Calculated properties

1. the gas-phase reaction Ti(NMe2)3(NEt2) → Ti(NMe2)3 + NEt2: a collision-limit estimate on ωB97M-V//PBE0-D3(BJ) (remark: not checked against measurements; unsure, as CCSD(T) disagrees) log10 of an upper bound on the high-pressure rate constant in s⁻¹ (200 °C) -14.8, log10 of an upper bound on the high-pressure rate constant in s⁻¹ (300 °C) -8.7, log10 of an upper bound on the high-pressure rate constant in s⁻¹ (400 °C) -4.5
2. the gas-phase reaction TaF4(OiPr) → TaF4 + OiPr: a collision-limit estimate on ωB97M-V//PBE0-D3(BJ) (remark: not checked against measurements) log10 of an upper bound on the high-pressure rate constant in s⁻¹ (200 °C) -30.6, log10 of an upper bound on the high-pressure rate constant in s⁻¹ (300 °C) -21.9, log10 of an upper bound on the high-pressure rate constant in s⁻¹ (400 °C) -15.8
3. gas-phase reaction Ta(SiH3)Cl4 → Ta(SiH3)Cl3 + Cl: a collision-limit estimate on CCSD(T)//PBE0-D3(BJ) (remark: not checked against measurements) log10 of an upper bound on the high-pressure rate constant in s⁻¹ (200 °C) -24.0, log10 of an upper bound on the high-pressure rate constant in s⁻¹ (300 °C) -16.9, log10 of an upper bound on the high-pressure rate constant in s⁻¹ (400 °C) -11.9
4. gas-phase reaction In(OAc)3 → In(OAc)2 + OAc: a collision-limit estimate on ωB97M(2)//PBE0-D3(BJ) (remark: not checked against measurements) log10 of an upper bound on the high-pressure rate constant in s⁻¹ (200 °C) -25.4, log10 of an upper bound on the high-pressure rate constant in s⁻¹ (300 °C) -17.5, log10 of an upper bound on the high-pressure rate constant in s⁻¹ (400 °C) -11.9
5. the gas-phase reaction TiBr → Ti + Br: a collision-limit estimate on ωB97M(2)//PBE0-D3(BJ) (remark: not checked against measurements; a ground state's spin is unsure) log10 of an upper bound on the high-pressure rate constant in s⁻¹ (200 °C) -24.5, log10 of an upper bound on the high-pressure rate constant in s⁻¹ (300 °C) -17.7, log10 of an upper bound on the high-pressure rate constant in s⁻¹ (400 °C) -12.9
6. the gas-phase reaction [BH2I]2 → 2 BH2I: a collision-limit estimate on PBE0-D3(BJ) (remark: not checked against measurements) log10 of an upper bound on the high-pressure rate constant in s⁻¹ (200 °C) 4.4, log10 of an upper bound on the high-pressure rate constant in s⁻¹ (300 °C) 6.8, log10 of an upper bound on the high-pressure rate constant in s⁻¹ (400 °C) 8.5
7. the gas-phase reaction AlCl3(NMe3) → AlCl3 + NMe3: a collision-limit estimate on CCSD(T)//PBE0-D3(BJ) (remark: not checked against measurements) log10 of an upper bound on the high-pressure rate constant in s⁻¹ (200 °C) -1.5, log10 of an upper bound on the high-pressure rate constant in s⁻¹ (300 °C) 2.1, log10 of an upper bound on the high-pressure rate constant in s⁻¹ (400 °C) 4.5
8. gas-phase reaction P(iBu)Cl2 → PCl2 + iBu: a collision-limit estimate on ωB97M(2)//PBE0-D3(BJ) (remark: not checked against measurements) log10 of an upper bound on the high-pressure rate constant in s⁻¹ (200 °C) -12.8, log10 of an upper bound on the high-pressure rate constant in s⁻¹ (300 °C) -7.0, log10 of an upper bound on the high-pressure rate constant in s⁻¹ (400 °C) -3.0
9. gas-phase reaction InH(NMe2)2 → InH(NMe2) + NMe2: a collision-limit estimate on ωB97M-V//PBE0-D3(BJ) (remark: not checked against measurements) log10 of an upper bound on the high-pressure rate constant in s⁻¹ (200 °C) -7.5, log10 of an upper bound on the high-pressure rate constant in s⁻¹ (300 °C) -2.7, log10 of an upper bound on the high-pressure rate constant in s⁻¹ (400 °C) 0.6
10. gas-phase reaction GaEt3(thf) → GaEt3 + THF, thf: tetrahydrofuran: a collision-limit estimate on ωB97M-V//PBE0-D3(BJ) (remark: not checked against measurements) log10 of an upper bound on the high-pressure rate constant in s⁻¹ (200 °C) 11.8, log10 of an upper bound on the high-pressure rate constant in s⁻¹ (300 °C) 12.9
11. gas-phase reaction RhF2 → RhF + F: a collision-limit estimate on r2SCAN-D4//PBE0-D3(BJ) (remark: not checked against measurements; spin-orbit coupling is treated only roughly; the program warned about an electronic state) log10 of an upper bound on the high-pressure rate constant in s⁻¹ (200 °C) -33.1, log10 of an upper bound on the high-pressure rate constant in s⁻¹ (300 °C) -24.4, log10 of an upper bound on the high-pressure rate constant in s⁻¹ (400 °C) -18.3
12. gas-phase reaction CoCp(CO)(NMe3) → CoCp(CO) + NMe3: a collision-limit estimate on ωB97M-V//PBE0-D3(BJ) (remark: not checked against measurements; a ground state's spin is unsure) log10 of an upper bound on the high-pressure rate constant in s⁻¹ (200 °C) 11.0, log10 of an upper bound on the high-pressure rate constant in s⁻¹ (300 °C) 12.2, log10 of an upper bound on the high-pressure rate constant in s⁻¹ (400 °C) 13.0
13. gas-phase reaction GaF3(OH2) → GaF3 + H2O: a collision-limit estimate on ωB97M-V//PBE0-D3(BJ) (remark: not checked against measurements) log10 of an upper bound on the high-pressure rate constant in s⁻¹ (200 °C) 5.3, log10 of an upper bound on the high-pressure rate constant in s⁻¹ (300 °C) 7.2, log10 of an upper bound on the high-pressure rate constant in s⁻¹ (400 °C) 8.5
14. gas-phase reaction [Be(OMe)2]2 → 2 Be(OMe)2: a collision-limit estimate on CCSD(T)//PBE0-D3(BJ) (remark: not checked against measurements) log10 of an upper bound on the high-pressure rate constant in s⁻¹ (200 °C) -4.5, log10 of an upper bound on the high-pressure rate constant in s⁻¹ (300 °C) 0.1, log10 of an upper bound on the high-pressure rate constant in s⁻¹ (400 °C) 3.2
15. gas-phase reaction ReH(CO)5 → ReH(CO)4 + CO: a collision-limit estimate on CCSD(T)//PBE0-D3(BJ) (remark: not checked against measurements) log10 of an upper bound on the high-pressure rate constant in s⁻¹ (200 °C) -2.4, log10 of an upper bound on the high-pressure rate constant in s⁻¹ (300 °C) 1.3, log10 of an upper bound on the high-pressure rate constant in s⁻¹ (400 °C) 3.9
16. gas-phase reaction Ti(iBu)(NMe2)3 → Ti(NMe2)3 + iBu: a collision-limit estimate on PBE0-D3(BJ) (remark: not checked against measurements) log10 of an upper bound on the high-pressure rate constant in s⁻¹ (200 °C) -6.9, log10 of an upper bound on the high-pressure rate constant in s⁻¹ (300 °C) -2.1, log10 of an upper bound on the high-pressure rate constant in s⁻¹ (400 °C) 1.2